Computed values

- AlN, S_N–Hf_Al center, charge 0, spin 1, about C3v symmetry, nucleus: Al with 4 N at 1.89 to 1.93 Å, 4.39 Å from the atom with the most spin: r2SCAN on HSE06 geometries (remark: the isotropic part lacks core polarization) isotropic ²⁷Al HFCC -1.47 MHz, axial part b of the aluminum-27 hyperfine interaction (A∥ = A_iso + 2b) -0.08 MHz
- α-Al2O3 (R-3c, No. 167), Be_Al center, charge +2, spin 3/2, about C3 symmetry, nucleus: Al with 6 O at 1.83 to 2.00 Å, 2.0 Å from the atom with the most spin: r2SCAN on HSE06 geometries (remark: the isotropic part lacks core polarization) isotropic ²⁷Al HFCC -11.9 MHz, axial part b of the aluminum-27 hyperfine interaction (A∥ = A_iso + 2b) -0.04 MHz